At the harmonic transition-state theory on RPBE//rev-vdW-DF2 level, H2O* + I* → HI* + OH* on ScSi(010) (axes c < a < b) with mixed Sc/Si termination shows a log10(k_f/s⁻¹) at 200 °C, per site at unit coverages of -0.6, a log10(k_f/s⁻¹) at 300 °C, per site at unit coverages of 1.5, a log10(k_f/s⁻¹) at 400 °C, per site at unit coverages of 3.0 and a common logarithm of the rate constant of the back reaction in s⁻¹ per site, at 300 °C and unit coverages of 11.6. According to r²SCAN+rVV10, initially bare rutile GeO2(110), after adsorbing 2.8 HBr per nm² (1.07 nm² cell) (remark: from a provisional projection; sensitive to the slab's thickness) has an average ICOHP of the Br-Ge bonds for added Br coordinated to 1 Ge of -4.95 eV and a mean Br-Ge bond order (ICOBI) for added Br bonded to 1 Ge of 0.71. At the r2SCAN meta-GGA level, one hydrogen atom introduced into the amorphous Ru80P20 structure (one simulation cell, energetically preferred site, four Ru atoms at 1.81, 1.87, 1.90 and 2.08 Å, ZPE neglected) (remark: this method missed its lab check on diffusion barriers; a learned potential made the glass) shows a ΔE_sol per atom from H2(g) at the lowest-energy site of 0.04 eV. According to DD-PBE0 on HSE06 geometries, the O–Li complex (O(N)–Li(Ga)) in hexagonal gallium nitride (q = 0, S = 1/2, approximate Cs symmetry) has a combined contribution of all gallium atoms to the net spin magnetisation of -0.02 electrons, a combined contribution of all lithium atoms to the net spin magnetisation of 0.02 electrons, a combined contribution of all nitrogen atoms to the net spin magnetisation of 0.99 electrons and a combined contribution of all oxygen atoms to the net spin magnetisation of 0.00 electrons. According to HSE06 hybrid DFT, Ga on In's site next to Ga on In's site in bixbyite In2O3 [Ia-3] (charge +1, spin 1/2, on the In site with 6 O at a mean 2.18 Å and the In site with 6 O at a mean 2.19 Å, about C1 symmetry, nucleus: Ga with 5 O at 1.90 to 2.06 Å, part of the defect, 2.75 Å from the atom with the most spin) (remark: the isotropic part lacks core polarization) has an isotropic hyperfine parameter a(⁶⁹Ga) of -38.3 MHz and a b(⁶⁹Ga) (axial hf term, A∥ = a + 2b) of -0.56 MHz. At the DD-PBE0 on HSE06 geometries level, the Ga–C complex (Ga(Al)–C(O)) in α-alumina (charge +1, spin 1/2, about C1 symmetry, nucleus: Al with 6 O at 1.81 to 2.00 Å, 2.93 Å from the atom with the most spin) (remark: this charge is never the stable one) shows a ²⁷Al quadrupolar coupling constant of 6.11 MHz and a net spin within the atom's Voronoi cell of 0.006 electrons. According to rev-vdW-DF2, the band of the scissor of CH2 bonded to C and Zn (one mode per cell) at the reacting site after the step O-SiMe3* + ZnEt2 → O-ZnEt* + SiMe3Et (earlier: SiMe3(NMe2) binds at O-H and loses NMe2 as HNMe2) on α-cristobalite SiO2(101) with a single-silanol density of 4.9 nm⁻² (1.6 nm² surface cell) (remark: such values missed their lab check in r2SCAN+rVV10; the product may have lower forms) has a harm. freq. of 1418 cm^-1. According to r²SCAN+rVV10//rev-vdW-DF2, H loss from adsorbed SiH3Cl to give SiH2Cl* and H* on Ni/Si-terminated NiSi(111) with 7.8 atoms/nm² of predeposited Ni (supercell area of 1.16 nm²) (remark: the same calculation in rev-vdW-DF2 missed its lab check on clean surfaces' barriers; the saddle is mainly another motion than the bond's breaking) has a TS energy vs. gas-phase reactant of -1.91 eV.